Calculated properties

r2SCAN ΔSCF on r2SCAN+rVV10 geometries predicts that a surface Ta atom (bonded to 5 N, and to Cl of the adsorbate; 0.6 Å below the adsorbate-free surface's top heavy atom; one of 5 alike) beside intact adsorbed Si2Cl6 on adsorbate-free cubic-phase TaN(100) with structural distortion (surface coverage 0.65 nm⁻²) (remark: its lab check passed, but had no case like this; the thin slab distorts; the surface is metastable, as it has a lower form; partly dissociated, with a bond stretched by over 18%; the slab is probably too thin, so it may be 0.4 eV off; its calibration, in a metal, may not carry over) has a core-level Ta 4f7/2 binding energy (from the Fermi level, calibrated to one measured line) of 23.99 eV.
r2SCAN gives an O atom (bonded to 3 Ga; 2.81 Å from the defect) at interstitial H (charge -1; as H on metal; nearest metals Ga at 1.6 Å, Ga at 2.0 Å, Ga at 2.7 Å, Ga at 2.9 Å and Ga at 2.9 Å) in amorphous Ga2O3 (remark: such values missed their lab check; a learned potential made the glass; usually not the lowest form at this charge) a quadrupole coupling C_Q of ¹⁷O of 6.32 MHz and a field-gradient asymmetry η of 0.40.
PBEsol predicts that the band of the Ru-C stretch of C bonded to O, Ru and two W (mixed with the symmetric W-C stretch of C bonded to O, Ru and two W; the higher in wavenumber of 2 such; one mode per cell) at the reacting site after the step Ru(dmbd)(CO)3 → Ru(dmbd)(CO)2* + CO* (dmbd = 2,3-dimethylbutadiene) on clean W(110) (cell area 1.1 nm²) (remark: such values missed their lab check in r2SCAN+rVV10; the product may have lower forms) has a harmonic wavenumber of 568 cm-1.
HSE06 on r2SCAN geometries predicts that a Ga atom (neighbours O at 1.82, 1.84, 1.86 and 1.87 Å; nearest metal Zn at 2.76 Å; 3.96 Å from the defect) at an O vacancy (charge +2; the missing O was bonded to 2 Ga and 1 Zn; nearest metals Zn at 2.2 Å, Ga at 2.4 Å, Ga at 2.9 Å, Zn at 3.3 Å and Ga at 3.3 Å) in amorphous oxide of Ga and Zn in the atomic ratio 5:1 (remark: such values missed their lab check; a learned potential made the glass; includes a lasting rearrangement of the glass) has a quadrupole coupling C_Q of ⁷¹Ga of 12.5 MHz and a field-gradient asymmetry η of 0.30.
HSE06 gives a C atom (bonded to 4 Si at 1.88 to 1.91 Å; 2.8 Å from the defect's centre; 1.3 Å into the 4H-SiC from the interface at the Si face (0001) of 4H-SiC) at interstitial H (charge 0; spin moment 1 μB; 1.5 Å into the amorphous SiO2 from the interface at the Si face (0001) of 4H-SiC) in a stack of nitrided 4H-SiC/SiO2 stack with (0001) and (000-1) interfaces (remark: one small model of the interface; includes a wider rearrangement of the stack; atoms move off their sites) an intrinsic-atomic-orbital (IAO) charge of C (ground state) of -1.04 e.
HSE06-D3(BJ)//r2SCAN+rVV10 predicts that the etch step (*N)3Si(OH) + H2O(g) → (*N)2Si(OH)2 + *NH (H2O breaking the Si-N back bond, with a neighbouring group of the surface as the proton's relay) on amorphous Si3N4 with 4.3 NH2 and 4.3 NH per nm² (at the Si that starts bonded to O at 1.65, N at 1.73, N at 1.78 and N at 1.79 Å, whose 1.73 Å bond breaks, 1.16 nm² cell) (remark: not checked against measurements; one patch of a glass that a learned potential made; one site of one small amorphous model; the surface is metastable, as it has a lower form) has an adsorption energy before reaction (negative if bound) of -0.81 eV and a reaction energy (from the separated reactants to the product, at the best site found) of -1.61 eV.
rev-vdW-DF2 predicts that the reaction Co(tmeda)Cl2* → Co(tmeda)Cl* + Cl* on Si-terminated CoSi2(111) precovered with 16.1 Si per nm² (1.49 nm² cell, tmeda: tetramethylethylenediamine) (remark: this method missed its lab check on clean surfaces' barriers; no saddle, as the path falls straight to the products; a reactant or product has no intact minimum) has an energy of the proposed path's top relative to the gas-phase reactant of -2.07 eV.
ωB97M-V//ωB97X-D3(BJ) gives gaseous CoCl2(NCMe) (name: (acetonitrile)dichlorocobalt) (remark: not checked against measurements; the ion may have a lower form) an adiabatic electron affinity (the anion is in loosely held pieces) of 2.12 eV.
r2SCAN predicts that Ca migration by the vacancy mechanism in ZrN in Fm-3m (on Zr's site, paired with a vacancy of Zr) has a Bader charge of Ca (in the lowest state) of 1.34 e, a magnetic moment of Ca (in the lowest state) of 0 μB, a relaxation volume (in the lowest state) of -0.2 Å³ and a shortest Ca-N distance (in the lowest state) of 2.36 Å.
r2SCAN on r2SCAN+rVV10 geometries gives the reaction In-O + H2 → In-H + H-O of one molecule with one In-O bond in a-In2O3 (single 2.11 Å bond chosen for low E_TS, 5 O around the attacked In and 4 In around the leaving O, whose other bonds make 105°, 109° and 121° with this one) (remark: the same calculation in r2SCAN+rVV10 missed its lab check on reaction energies; a learned potential made the glass; other bonds change too; the search is unsure in glasses with a metal; reducing the cations instead may be far more favourable; the molecule falls apart with no barrier; the attacked bond doesn't fully break) a reaction energy (from the free gas and the empty glass, negative if favourable) of -0.15 eV.
PBE0-D4//rev-vdW-DF2 gives gaseous Ga2(C11H23NO3)2(Me)2 in the saturated vapor over solid Ga2(C11H23NO3)2(Me)2 (C11H23NO3 has SMILES COCCN(CC(C)(C)[O-])CC(C)(C)[O-]) (molecular crystal, SG P-1, 1 f.u./primitive cell, hypothetical structure modeled on the Al analog) (remark: the same calculation in rev-vdW-DF2 missed its lab check on differences between like compounds; melting and decomposition are ignored; this method overstates metal-organics' vapor pressures, on average over tenfold) a mole fraction (at the temperature where the vapor pressure is 1 Torr) of 0.98.
HSE06 on r2SCAN geometries gives an O atom (neighbours In at 2.05 Å (which has 5 O), In at 2.16 Å (5 O), Zn at 2.16 Å (5 O), Zn at 2.30 Å (4 O); 2.85 Å from the defect) at an O vacancy holding one H (charge +1; as H on metal; the missing O was bonded to 2 In and 1 Zn; nearest metals Zn at 1.9 Å, In at 2.2 Å, In at 2.5 Å, Zn at 3.2 Å and In at 3.2 Å) in amorphous oxide of In and Zn in the atomic ratio 5:1 (remark: such values missed their lab check; a learned potential made the glass) a quadrupole coupling C_Q of ¹⁷O of 3.53 MHz and a field-gradient asymmetry η of 0.74.
r2SCAN on HSE06 geometries gives As on N's site next to Mn on Ga's site in wurtzite GaN in P63mc (charge +1, spin 3/2, about Cs symmetry, nucleus: As with 1 Mn at 2.28 Å and 3 Ga at 2.30 to 2.31 Å, part of the defect, 2.28 Å from the atom with the most spin) (remark: the isotropic part lacks core polarization; in a test radical the isotropic part was over 25% off the all-electron value) an isotropic ⁷⁵As hyperfine coupling a of -25.8 MHz and an axial ⁷⁵As hyperfine coupling b (A∥ = a + 2b) of -18.5 MHz.
B3LYP-D4/C-PCM gives acidic Si–O hydrolysis (cluster: Si(CH3)(OH)2-OH, model for: low-k SiCOH, etchant: aq. H3O⁺) (3 added explicit waters, c(etchant) = 1 mol/L, along the associative path) (remark: this method missed its lab check; probably too high, as the hydronium must stay beside the bond) a Gibbs energy rise at 25 °C (between the two points that set ωB97M-V's barrier) of 88.4 kJ/mol.
r2SCAN+rVV10 predicts that the etch step *Al + *NH + HCl(g) + H2O(g) → *Al-Cl + *NH-H + H2O(g) (HCl splitting its H-Cl bond over Al and NH, with H2O as the proton's relay) on (10-10)-oriented AlN with one Al–OH bond per surface Al and one N–H bond per surface N (0.93 nm² surface cell) (remark: the saddle covers only a later part of the step; the surface is metastable, as it has a lower form) has a Al-Cl distance at the transition state (a bond that the reaction forms) of 2.41 Å, a O-H distance at the transition state (a bond that the reaction forms) of 0.97 Å, a N-H distance at the transition state (a bond that the reaction forms) of 1.04 Å, a Cl-H distance at the transition state (a bond that the reaction breaks) of 2.44 Å and a O-H distance at the transition state (a bond that the reaction breaks) of 2.04 Å.
r2SCAN ΔSCF gives the hydrogen-carbon pair (H_i–C_As) in zinc-blende aluminium arsenide in F-43m (charge -2, atom: C with 4 Al at 1.97 to 2.02 Å, part of the defect) (remark: such values missed their lab check; one k-point can split like atoms by about 0.3 eV) a core-level C 1s binding-energy shift (relative to C on As's site at charge -1) of -0.77 eV, an initial-state part of the C 1s shift (relative to C on As's site at charge -1) of -0.77 eV and a final-state (screening) part of the C 1s shift (relative to C on As's site at charge -1) of 0.00 eV.
HSE06 ΔSCF gives an O atom (bonded to 2 Si at 1.64 to 1.68 Å with an angle of 140°; 5.8 Å from the defect's centre; 0.1 Å into the Si from the Si/SiO2 interface at the channel's upper face) at interstitial H (charge -1; 1.4 Å into the amorphous SiO2 from the Si/SiO2 interface at the channel's upper face) in a stack of HfO2/SiO2 gate stack on Si(001) (remark: atoms' shifts narrowly missed their lab check; one small model of the interface) a core-level O 1s binding-energy shift (relative to the same atom without the defect) of -0.40 eV.
r2SCAN gives yttrium diffusion by exchange with a vacancy in trigonal ditantalum carbide in P-3m1 (substitutional on the Ta site, paired with V_Ta) (remark: not checked against measurements; activation energies built on it missed their lab check) a migration barrier (within the (001) plane) of 4.25 eV, a upper bound on the migration barrier (in all three dimensions) of 6.69 eV and a top of the highest hop in which the guest moves (above the lowest guest-vacancy pair) of 3.13 eV.
r2SCAN ΔSCF on r2SCAN+rVV10 geometries predicts that a surface Ti atom (bonded to 8 Si, and to Br of the adsorbate; 0.1 Å above the adsorbate-free surface's top heavy atom; one of 2 alike) beside reacted SiBr4 (split into Br2Si (on Si and Ti) and 2 × Br (on Ti)) on bare C54-TiSi2(001) (coverage 0.64 per nm²) (remark: its lab check passed, but had no case like this; the thin slab distorts; the surface is metastable, as it has a lower form; its calibration, in a metal, may not carry over; other products may be lower) has a core-level Ti 2p3/2 binding energy (from the Fermi level, calibrated to one measured line) of 454.14 eV.
r2SCAN predicts that an O atom (bonded to 2 In and 1 Ga; 3.94 Å from the defect) at an O vacancy (charge 0; the missing O was bonded to 3 In; nearest metals In at 1.7 Å, In at 2.0 Å, In at 2.3 Å, Ga at 3.0 Å and Ga at 3.5 Å) in amorphous In-Ga-Zn oxide (In:Ga:Zn = 3:2:1) (remark: not checked against measurements; a learned potential made the glass; with the core hole its sign may differ) has an initial-state O 1s binding-energy shift (relative to its element's mean in the defect-free film) of 0.23 eV and an initial-state O 1s binding-energy shift (relative to the same atom without the defect) of 0.14 eV.
LAK with a full core hole on r2SCAN geometries gives an O atom (neighbours Ga at 1.80 Å (which has 4 O), In at 2.09 Å (5 O), In at 2.25 Å (6 O)) in amorphous In-Ga-Zn oxide (In:Ga:Zn = 1:2:1) (defect-free, quenched sample 7, 1 eV broadening, energy scale calibrated to ZnO's measured peak) (remark: such values missed their lab check; a learned potential made the glass) an onset of the O K-edge absorption (where the cross-section reaches 0.25 Mb) of 531.81 eV, a centroid of the O K-edge absorption (over 528 to 548 eV) of 538.03 eV, a peak energy of the O K-edge absorption (1st of 2 peaks) of 533.2 eV and a peak energy of the O K-edge absorption (2nd of 2 peaks) of 536.0 eV.
HSE06 gives As on B's site in cubic BAs in F-43m (net spin 0 μB at charge +2 and 1 μB at charge +1) (remark: such barriers missed their lab check, and real ones can be far lower) a classical capture barrier from the configuration-coordinate curves (hole capture at charge +1) of 2.00 eV and a Marcus capture barrier (hole capture at charge +1) of 1.97 eV.
harmonic transition-state theory on r2SCAN+rVV10//rev-vdW-DF2 gives the reaction N2O* → N2* + O* on Ru(0001) precovered with 2.5 acac per nm² (1.59 nm² cell, acac: acetylacetonate) (remark: the same calculation in rev-vdW-DF2 missed its lab check on clean surfaces' barriers) a log10 of the forward rate constant in s⁻¹ (200 °C) of 11.6, a log10 of the forward rate constant in s⁻¹ (300 °C) of 11.9, a log10 of the forward rate constant in s⁻¹ (400 °C) of 12.1, a log10 of the backward rate constant in s⁻¹ (300 °C, per site at unit coverages) of -11.1 and a log10 of the reaction probability per collision from the gas (300 °C, if the layer doesn't block it) of 0.0.
rev-vdW-DF2 gives an ordered monolayer of the phosphonic acid C6H2F5O3P (R-PO(OH)2 → RPO3H* + ½ H2, R = pentafluorophenyl) on unmodified NiAl (110) surface (areal density 3.46 nm⁻², 2-molecule supercell) (remark: not checked against measurements) a reaction energy per molecule (from the uncoated surface and the gas, negative if favourable) of -2.49 eV, a reaction energy per area (from the uncoated surface and the gas, negative if favourable) of -8.6 eV/nm² and a work function of the uncoated surface of 4.91 eV.
PBEsol gives the band of the Si-O stretch of O bonded to Ru and Si (the lower in wavenumber of 2 such; one mode per cell) at the reacting site after the step O-H* + O-Ru(EtCp)* → (O)2Ru* + EtCpH (earlier: Ru(EtCp)(dmpd) binds at O-H and loses dmpd as Hdmpd; dmpd = 2,4-dimethylpentadienyl) on OH-terminated amorphous SiO2 (4.1 OH nm⁻²) (cell area 1.5 nm²) (remark: such values missed their lab check in r2SCAN+rVV10; one small patch, and a learned potential made the glass; the product may have lower forms) a harmonic wavenumber of 918 cm-1.
RPBE gives diffusion of the pair of substitutional S and a vacancy on Al sites along the Σ5 (310)[001] symmetric tilt grain boundary in θ-CuAl2 (remark: not checked against measurements) a segregation energy from the same defect in bulk CuAl2 (negative if bound) of -1.41 eV.
r2SCAN on HSE06 geometries predicts that a chromium substitutional on titanium in anatase titanium(IV) oxide (charge 0, spin 1, about C2v symmetry, nucleus: Ti with 6 O at 1.86 to 2.04 Å, 3.02 Å from the atom with the most spin, mean of 2 alike) (remark: hardly checked against measurements for such a metal; in a test radical the isotropic part was over 25% off the all-electron value) has an isotropic ⁴⁷Ti hyperfine coupling a of -3.75 MHz and an axial ⁴⁷Ti hyperfine coupling b (A∥ = a + 2b) of -0.31 MHz.
ωB97X-D3(BJ) predicts that the first-order saddle point on the gas-phase ligand-exchange pathway from SiF4 + BBr3 to SiBrF3 + BBr2F (singlet-state reaction) has a Si-F distance (breaking bond) of 1.80 Å, a Si-F Mayer bond order (breaking bond) of 0.65, a B-Br distance (breaking bond) of 2.07 Å, a B-Br Mayer bond order (breaking bond) of 0.89, a Si-Br distance (forming bond) of 2.48 Å and a Si-Br Mayer bond order (forming bond) of 0.69.
HSE06 gives substitutional manganese in diamond (carbon) (charge +1, spin 1, about C3v symmetry, nucleus: C with 4 C at 1.54 Å, 3.56 Å from the atom with the most spin, mean of 6 alike) a principal ¹³C hyperfine value (smallest in size) of -0.21 MHz, a principal ¹³C hyperfine value (middle in size) of -0.26 MHz, a principal ¹³C hyperfine value (largest in size) of 1.30 MHz and a core-polarization part of the isotropic ¹³C hyperfine coupling of -0.03 MHz.
LDA on r2SCAN+rVV10 geometries gives a shorted capacitor of polar (Pca21) Hf0.5Zr0.5O2 (001) between Si-ended CoSi2(001) electrodes (8 cation planes thick, ordered alloy, fluorite-type CoSi2 strained to fit the film, abrupt single-domain model, polarization counted from cubic fluorite, with 1/2 O removed and 1/2 F added for each outermost cation at its top interface, polarized toward the top interface) (remark: not checked against measurements; the electrode is strained by up to 5.1%; includes any change in the interface's reconstruction) an energy change from the stoichiometric interface (relative to O2 and F2 at 0 K, uncorrected) of 0.47 eV per O replaced.
RPBE//r2SCAN+rVV10 predicts that the removal of one surface atom as LaF3(g) on restructured fluorinated hexagonal-La2O3(0001) slab with F, after exchanging 2.5 O per nm² for 2 F each (1.20 nm² surface cell) (remark: not checked against measurements; a rebuilt layer, which a real surface needn't reach; an upper bound) has a removal energy (at the easiest site found, with any ligands taken from the surface) of 1.62 eV.
PBEsol predicts that Eu-doped polar orthorhombic HfO2 (Pca2₁) with Eu on 12.5% of cation sites and charge-compensating vacancies on 3.12% of O sites (fully relaxed, one Hf28Eu4O62 SQS, uniform shift-across (SA) switching path through Pbcm, O passing through the cation planes) (remark: the same calculation in r2SCAN+rVV10 missed its lab check; real films switch at far lower fields) has an intrinsic coercive field from the path's steepest slope (forward) of 22.1 MV/cm and an intrinsic coercive field from the path's steepest slope (backward) of 29.7 MV/cm.